Simulation summary

According to PBEsol on HSE06 geometries, Se_O in alpha-quartz SiO2 (charge +1, spin 1/2, about C1 symmetry, nucleus: O with 2 Si at 1.60 to 1.63 Å, 2.96 Å from the atom with the most spin) has an isotropic ¹⁷O hyperfine coupling a of -4.45 MHz, an axial ¹⁷O hyperfine coupling b (A∥ = a + 2b) of -5.40 MHz, a quadrupole coupling eQVzz/h of ¹⁷O of -4.68 MHz and a net spin on the atom (in its Voronoi cell) of 0.034 electrons.

According to HSE06 on r²SCAN geometries, an O atom (bonded to 1 In and 2 Ga at 1.80 to 2.16 Å) in amorphous InGaZnO4 quenched at 270 K/ps (quenched, defect-free, sample ID 5) (remark: such values missed their lab check; a learned potential made the glass) has a quadrupole coupling C_Q of ¹⁷O of 4.80 MHz.

According to ωB97M-V//ωB97X-D3(BJ), gaseous MoCp⁻ (septet, anion of: (cyclopentadienyl)molybdenum) (remark: the singlet is spin-contaminated, so the true gap may differ much) has an electronic energy of the singlet relative to the septet of 0.73 eV.

According to ωB97M-V/C-PCM//B3LYP-D4, the solution-phase reaction H2SO4 + Si(OH)2(OSiH3)2 → Si(OH)2(OSiH3)(OS(O)2(OH)) + SiH3(OH) (solvent: water) (undissociated solutes at 1 mol L⁻¹ in pure water, no explicit solvent molecules) (remark: checked against only a few measurements) has a Gibbs energy of reaction at 25 °C of 21.3 kJ/mol.

At the RPBE level, the Σ7 (321)[-111] symmetric tilt grain boundary in bcc W (pulled along its normal at 0 K with the lateral lattice held, 60-site bicrystal 5.5 Å across at its narrowest with boundaries 13 Å apart, 520 eV cutoff) (remark: not checked against measurements; usually a few % past an instability) shows an ideal tensile strength (the highest normal stress) of 28.9 GPa.

According to harmonic transition-state theory on optB88-vdW//rev-vdW-DF2, the elementary step cyclo[C(C(C)(CH))CHCHC(CH2)CHCH]* + O* -> cyclo[C(C(C)2)CHCHC(CH2)CHCH]* + OH* on the Ru(0001) surface (remark: the same calculation in rev-vdW-DF2 missed its lab check on barriers) has a log10 of the forward rate constant in s⁻¹ (200 °C, per site at unit coverages) of -2.7, a log10 of the forward rate constant in s⁻¹ (300 °C, per site at unit coverages) of 0.1, a log10 of the forward rate constant in s⁻¹ (400 °C, per site at unit coverages) of 2.1 and a log10 of the backward rate constant in s⁻¹ (300 °C, per site at unit coverages) of 5.3.

According to HSE06 (partly with r²SCAN force constants) + T-matrix and Boltzmann transport, a substitutional vanadium atom in diamond (C) (charge state +1, off-center V, free-carrier scattering neglected, defect concentration 1×10²⁰ cm⁻³) (remark: the same calculation in r2SCAN missed its lab check on dopants that give free carriers; from a small supercell, whose images affect the defect strongly) has a mean phonon-defect scattering rate (4 THz) of 0.84 ns⁻¹, a mean phonon-defect scattering rate (6 THz) of 6.7 ns⁻¹, a mean phonon-defect scattering rate (8 THz) of 77 ns⁻¹, a mean phonon-defect scattering rate (12 THz) of 200 ns⁻¹, a mean phonon-defect scattering rate (16 THz) of 140 ns⁻¹ and a mean phonon-defect scattering rate (24 THz) of 140 ns⁻¹.

According to scalar-relativistic r²SCAN, an isolated pair of neutral Mo and Pt atoms (lowest electronic state found, positive if the Pt end is positive) has a dipole moment (0.35 Å apart) of -0.48 D, a dipole moment (0.4 Å apart) of -6.64 D, a dipole moment (0.45 Å apart) of -2.03 D, a dipole moment (0.5 Å apart) of -2.23 D, a dipole moment (0.6 Å apart) of -4.08 D and a dipole moment (0.7 Å apart) of -4.90 D.

At the transition-state theory on optB88-vdW//r²SCAN+rVV10 level, the reaction MoO2Br2 → MoOBr2* + O* at a full inhibitor layer of acetylacetone (enol) (bound by Hacac → C5H7O2* + ½ H2; 3.3 per nm²) on bare Mo(110) (1.54 nm² cell, gas at 10 Pa) (remark: not checked against measurements; from a constrained structure, not a true saddle; its electronic state is in doubt; the adsorbed precursor is ionized, so this holds only at about one per cell; the product can fall back, so it assumes a further step that takes 1 s; the top may be a constrained point on the way into the layer; with estimated vibrations) shows a log10 of the net rate per site in s⁻¹, ignoring competing reactions (250 °C) of -5.9, a log10 of the net rate per site in s⁻¹, ignoring competing reactions (400 °C) of -7.8 and a log10 of the net rate per site in s⁻¹, ignoring competing reactions (550 °C) of -9.0.

According to r²SCAN+rVV10//rev-vdW-DF2, SiCl3OC(CH3)(CHC(CH3)(O)) adsorbed at the Co/Si-terminated (110) face of CoSi2 (remark: the same calculation in rev-vdW-DF2 missed its lab check on binding energies; a lower, chelated state may have been missed) has a harmonic free energy of adsorption at 10 Pa (200 °C) of -0.65 eV, a harmonic free energy of adsorption at 10 Pa (300 °C) of -0.33 eV and a harmonic free energy of adsorption at 10 Pa (400 °C) of -0.01 eV.

At the LDA level, tetragonal HfO2 in P42/nmc with Sn at 3.12% of the cation sites and uncompensated O vacancies at 3.12% of the O sites (cell and ions relaxed to zero stress, single Hf31SnO62 SQS cell) (remark: the same calculation in r2SCAN+rVV10 missed its lab check; the cell is held, and may deform if free; linear only in small fields; functionals disagree widely) shows a mean static permittivity (at fixed strain) of 55.4, a lowest principal static permittivity (at fixed strain) of 20.0, a middle principal static permittivity (at fixed strain) of 63.2 and a highest principal static permittivity (at fixed strain) of 83.0.

At the PBE0-D3(BJ)/SMD//B3LYP-D4 level, the oxidative attack of peracetic acid on the Ge–Si bond of GeHF2–SiH3 (a cluster mimicking SiGe) in aqueous medium (3 additional explicit water molecules, 1 M etchant, stepwise oxidation) (remark: this method missed its lab check; the change with temperature is unreliable; ωB97M-V's barriers for Ge and SiGe are far above those from measured etch rates) shows a log10 of the Eyring rate per bond in s⁻¹ (80 °C, 1 mol/L of etchant) of 0.0.

At the one-shot HSE06 on r²SCAN+rVV10 orbitals and geometries level, a free-standing (110) film of 16 cation layers cut from polar orthorhombic (Pca21) ZrO2 (polar axis c, bare) (remark: not checked against measurements; the k-mesh can miss a band edge) shows an electron affinity (from the bulk band edge, mean of both faces) of 1.24 eV.

According to optB88-vdW//rev-vdW-DF2, the reaction CH3CH2C(O)CCHCHCH* + O* → CH3CH2C(O)CCHCHC* + OH* on Co(0001) (remark: the same calculation in rev-vdW-DF2 missed its lab check) has an activation barrier from the separately adsorbed reactants of 1.21 eV.

At the r²SCAN-D4//ωB97X-D3(BJ) level, gaseous NbBr2 (name: niobium dibromide) (remark: the doublet is spin-contaminated, so the true gap may differ much) shows an electronic energy of the doublet relative to the quartet of 0.52 eV.

According to r²SCAN-D4//PBE0-D3(BJ), the gas-phase reaction Pb(NMe2)2 → PbH(NMe2) + MeN=CH2 (remark: not checked against measurements) has a reaction enthalpy at 298 K of 112.3 kJ/mol.